DFT results

formula, symmetry, case, theory, remark, result
W-O hydrolysis step in acidic wet etching of WO3 (modeled by the WO2(OH)-OWO2OH cluster) with aqueous H3O⁺, -, "hydrolytic pathway, 1 M etchant, 4 added explicit waters", LC-ωPBE-D3(BJ)/SMD//B3LYP-D4, "this method missed its lab check; includes the metal's uptake of water; the metal may hold too few waters; forms with a further bridge, which can be much lower, were left out", "G(reactant complex) − G(separated reactants) at 25 °C -35.1 kJ/mol; relative Gibbs energy of the post-reaction complex (25 °C, separated reactants as zero) -9.9 kJ/mol"
luzonite-type AlGa3As4, -, "Te replacing As, chemically ordered alloy", DD-RSH-CAM, this method missed its lab check, most positive stable charge 1 e; lowest stable charge state 0.00 e
alpha-gallium(III) nitride, -, "Be replacing Ga, charge -1, C3v symmetry, local vibrational mode: the 2nd highest of 2, in a phonon gap", RPBE at r2SCAN's lattice, "its lab check passed, but had no case like this", ω_harm 461 cm^-1
(2×1)-reconstructed Ge(100) surface with each dimer atom capped by a single H, -, "etch step (*Ge)2(*GeH)GeCl + H2O(g) → (*Ge)2GeCl(OH) + *GeH2 (H2O breaking the Ge-Ge dimer bond), A_cell = 1.28 nm²", r2SCAN+rVV10, -, ZPE correction to Ea (adsorbed state → TS) -0.02 eV; ZPE correction to the transition-state energy relative to the separated reactants 0.04 eV; zero-point vibrational energy (ZPVE) correction to the pre-reaction adsorption energy 0.06 eV; zero-point vibrational energy (ZPVE) contribution to the reaction energy from isolated reactants to product -0.01 eV
β-Si3N4(0001) with F and NH coverages of 6.0 and 6.0 nm⁻², -, "etch step (*N)2SiF2 + COF2(g) → (*N)SiF3 + *N(COF) (COF2 breaking the Si-N back bond; once the site has reacted with 1 HF; the site also has a dative bond to *NH2), A_cell = 1.50 nm²", HSE06-D3(BJ)//r2SCAN+rVV10, r2SCAN+rVV10 missed its lab check on barriers, forward barrier from the adsorbed state 1.67 eV; transition state energy ETS referenced to the free reactants 1.45 eV; back-reaction barrier 1.04 eV; overall Ea (max. rise from any state to a later state) 1.67 eV
amorphous In-Zn oxide (In:Zn = 1:2), -, "O atom (bonded to 4 Zn; 2.85 Å from the defect) at two interstitial H from a split H2 (charge 0; as one H on metal and a hydroxyl; the metals nearest to either H are Zn at 1.6 Å, Zn at 2.4 Å, Zn at 2.4 Å, Zn at 2.5 Å and In at 2.6 Å)", r²SCAN, not checked against measurements; a learned potential made the glass; with the core hole its sign may differ, "initial-state chemical shift of the O 1s binding energy from its mean in the defect-free film -0.10 eV; ΔEB(O 1s, initial state) with respect to the same site in the defect-free cell -0.03 eV"
polar orthorhombic (Pca21) Hf0.5Zr0.5O2, -, "clamped to the polar phase's (101) plane at 0% biaxial strain, in its own lowest orientation, one quasi-random Hf16Zr16O64 cell", LDA, not checked against measurements, energy referenced to the polar Pca21 film 0.0 meV per formula unit
zinc-blende ZnS, F-43m, "N on S's site, net spin 1 μB at charge 0 and 0 μB at charge -1", r²SCAN, "one vibration describes it poorly; one charge would lose its carrier to a band; from an extrapolated curve; such barriers missed their lab check, and real ones can be far lower", classical hole capture barrier at charge -1 from the configuration coordinate diagram 0.13 eV
carbon-doped GaAlAs2 (P-4m2) containing 3.4×10²⁰ cm⁻³ of substitutional C_As (1.56% of that sublattice), -, "ordered alloy, periodically repeated neutral dopants, lattice constants fixed at the undoped r2SCAN values, no SOC", r²SCAN, not checked against measurements, Γ-valley offset from the conduction band edge in the undoped material 0.074 eV; change from undoped to doped in the band-edge-referenced energy of the conduction valley at k = 0 -0.042 eV; EC at 0.94 of ΓM minus E_CBM (undoped host) 0.304 eV; change upon doping in the energy offset from the CBM of the conduction valley at fractional position 0.94 on the path from Γ to M 0.015 eV
rutile germania, P42/mnm, "W replacing Ge, charge +1, spin 1/2, about D2h symmetry, nucleus: O with 1 W at 1.92 Å and 2 Ge at 1.92 Å, 1.92 Å from the atom with the most spin, mean of 2 alike", DD-PBE0 on HSE06 geometries, -, isotropic hyperfine interaction with the oxygen-17 nucleus 2.22 MHz; ¹⁷O dipolar hyperfine coupling T (A∥ = a_iso + 2T) 1.19 MHz; ¹⁷O quadrupole coupling constant 4.83 MHz; integrated spin magnetization in the atom's Voronoi volume -0.001 electrons
monoclinic hafnia, -, "defect pair of Nb replacing Hf and Zr replacing Hf, charge -1, spin 1, about C1 symmetry, nucleus: Zr with 7 O at 1.99 to 2.28 Å, part of the defect, 3.92 Å from the atom with the most spin", PBEsol on HSE06 geometries, not checked against measurements, quadrupolar coupling constant of ⁹¹Zr -30.3 MHz
Ar at the coincidence interface of Cu(111) with Ru(0001), -, "one solute atom per 0.72 nm², matched at 13:12 surface cells, rotated by 16.1°, Ru strained by -2.7% and -2.7%", GGA-PBEsol, "the same calculation in r2SCAN missed its lab check; an idealized interface, with no sites tried inside the Ru; the conductor would break within itself first", "solute-induced change in the work of separation per solute atom in the Rice-Wang model, solute on the Ru side after fracture (negative = embrittling) -5.33 eV"
"substrate-free Hf0.5Zr0.5O2 film 8 cation layers thick, cut parallel to the (110) plane of the monoclinic P21/c crystal", -, "Hf and Zr on alternate atomic planes, top and bottom surfaces each with 1 × (2 Cl in place of one O) per 38 Å² cell", PBEsol on r2SCAN+rVV10 geometries, not checked against measurements, "γ_surf (mean of both faces, relative to the crystal and free HCl and H2O at 0 K) 0.60 J/m2; excess energy over the bulk monoclinic (P21/c) polymorph and free HCl and H2O molecules at 0 K 179.1 meV per cation; bulk energy of the parent phase with respect to monoclinic P21/c bulk 0.1 meV per cation; ΔE per O → 2 Cl exchange vs. the bare slab (HCl in, H2O out, negative if favorable) -2.026 eV; abs. face-to-face vacuum-level offset 0.13 eV"
amorphous GaZnO_x (Ga/Zn = 5/1), -, "Ga atom (with a share of the trapped electrons; neighbours O at 1.93, 1.95 and 1.97 Å; nearest metal Zn at 2.60 Å; 1.29 Å from the defect) at an O vacancy (charge 0; the missing O was bonded to 2 Ga and 1 Zn; nearest metals Ga at 1.3 Å, Zn at 1.8 Å, Ga at 2.4 Å, Ga at 2.9 Å and Zn at 3.5 Å)", r2SCAN ΔSCF, not checked against measurements; a learned potential made the glass, XPS chemical shift ΔEb of the Ga 2p level relative to its mean in the defect-free film -0.73 eV
wurtzite aluminum nitride, -, "Pt replacing Al, charge -1, spin 1, about Cs symmetry, nucleus: N with 3 Al at 1.82 to 1.85 Å and 1 Pt at 2.17 Å, 2.17 Å from the atom with the most spin, mean of 2 alike", DD-PBE0 on HSE06 geometries, -, ¹⁴N isotropic hyperfine coupling constant 8.73 MHz; nitrogen-14 anisotropic hyperfine parameter (A∥ − a)/2 3.82 MHz; CQ(¹⁴N) 2.10 MHz; integrated spin magnetization in the atom's Voronoi volume 0.171 electrons
Si-terminated HfSi(210) (axes b < c < a) step NH* + O* → OH* + N*, -, -, rev-vdW-DF2, not checked against measurements, "reaction energy E_rxn, non-interacting separate adsorbates 1.11 eV"
bilayer of GaSe-type Ga2SeTe (Te-Ga-Ga-Se from the bottom) on GaSe-type Ga2SeTe (Se-Ga-Ga-Te from the bottom) sliding from AbbA BaaB to AbbA CbbC stacking, -, "stacking sequence read from the bottom up, capital letters denote anions", LDA, not checked against measurements, lattice constant a (taken from the isolated layer and kept fixed) 3.865 Å; activation energy for interlayer sliding from AbbA BaaB stacking 26.19 meV per unit cell; sliding barrier per area (out of AbbA BaaB stacking) 2.024 meV/Å²; interlayer sliding barrier from the AbbA CbbC stacking 11.83 meV per unit cell; peak interlayer shear stress (out of AbbA BaaB stacking) 401 MPa
HCl-assisted oxidation of Si(OSiH3)(SiH3)2-H at its Si-H bond by H2O2 in aqueous solution (Si native oxide cluster model), -, "microsolvated by 3 additional waters, 1 M etchant with its components preassociated, oxidation via a stepwise route", PBE0-D3(BJ)/SMD//B3LYP-D4, "this method missed its lab check; in ωB97M-V/SMD it lies below a neighboring minimum, so is no barrier from that side", "relative Gibbs free energy of TS1 (Si-O bond forming and 2 H transfers, 25 °C, separated reactants set to zero) 101.0 kJ/mol"
intermediate of the gas-phase silylation Ir(Me-amd)(CO)2 + Si2H6 → Ir(SiH3)(CO)2 + SiH3N(C(CH3)(NCH3))(CH3), -, "singlet, whose only reacting bonds are the old Ir-N and the new Ir-Si; Me-amd: N,N'-dimethylacetamidinate", ωB97M-V//ωB97X-D3(BJ), not checked against measurements, "enthalpy minus the summed enthalpies of the isolated reactants, all at 298 K -112.7 kJ/mol"
a shorted capacitor of polar (Pca21) Hf0.5Zr0.5O2 (001) between Ti-ended TiN(111) electrodes, -, "8 cation planes thick, ordered alloy, rock-salt TiN strained to fit the film, abrupt single-domain model, polarization counted from cubic fluorite, with Nb in place of all the outermost cations and 1/2 O added for each outermost cation at its top interface, polarized toward the top interface", r2SCAN+rVV10, the same calculation in HSE06 missed its lab check, electron barrier Φe at the interface with negative bound polarization charge 0.98 eV; EC − EF at the interface that the polarisation points towards 1.33 eV; Φp (P pointing away from the interface) 3.64 eV; hole barrier height for polarization directed toward the interface 3.28 eV
bixbyite indium(III) oxide, Ia-3, "defect pair of C replacing O and Ga replacing In, charge +3, spin 1/2, on the In site with 6 O at a mean 2.19 Å, about C1 symmetry, nucleus: In with 5 O at 2.09 to 2.20 Å, with the most spin", HSE06, probably depends on the cell's size, CQ(¹¹⁵In) 199 MHz; η 0.53; integrated spin magnetization in the atom's Voronoi volume 0.089 electrons; s-projected spin magnetization within the atom's PAW sphere 0.029 electrons; p-orbital spin population in the atom's PAW sphere 0.009 electrons; integrated d spin density inside the atomic PAW sphere 0.003 electrons
α-cristobalite SiO2(101) surface with 4.9 single silanol groups per nm², -, "N atom (in C2H7GaN; bonded to 2 H and Ga; accepting an H bond from O) of the adsorbed product of the step O-GaEt2* + NH3 → O-GaEt(NH2)* + C2H6 (earlier: GaEt3 binds at O-H and loses Et as C2H6), surface coverage 0.61 nm⁻²", r2SCAN ΔSCF on r2SCAN+rVV10 geometries, "its lab check passed, but had no case like this; the product may have lower forms", "EB(N 1s) (adsorbate-free surface E_vac = 0, calibrated to one experimental line) 404.37 eV"
boundary diffusion of N along the Σ5 (001) TGB in face-centered cubic Rh, -, -, RPBE, the same calculation in r2SCAN missed its lab check, energy barrier for interstitial nitrogen migration parallel to [310] 1.10 eV; energy barrier for interstitial nitrogen migration parallel to [-130] 0.94 eV
Y2O3 (amorphous), -, "one Ar atom, at the saddle point of the hop through one cell's limiting aperture, centered 1.89 Å from the closest atom of the undeformed glass, nearest contact Ar–O 2.43 Å", r2SCAN+rVV10, a learned potential made the glass; bonds of the glass change; the gas only turns or shifts at the saddle; the barrier is only a lower bound for its path; a lower path may be missing, highest harmonic vibrational wavenumber of the guest in the rigid glass 290 cm^-1; 2nd highest harmonic frequency from the guest-only partial Hessian 250 cm^-1